Computed values

[HLE17] CuSiAsS (R3m): electron effective mass = 0.13 mₑ
[PBEsol+D3] Mg2Ga2Se3Te2 (P-3m1): electron effective mass = 0.26 mₑ